Computed values

Task: estimate the HISS result for Be2Zn3SSe4(1 0 0) [I-4m2] (3.8 Å film).
Answer: theoretical minimum direct band gap 3.937 eV

Q: What does DFT (LDA) give for a sheet of InSnTe [R-3m] (1 layer)?
A: The theoretical minimum direct band gap is 0.167 eV.

Q: What does r2SCAN+D3(BJ) give for Al2AsSb [Pmc21]?
A: The theoretical minimum direct band gap is 1.284 eV.

Q: What does MGGAC give for BeCN2 [I-4m2]?
A: The theoretical minimum direct band gap is 5.155 eV.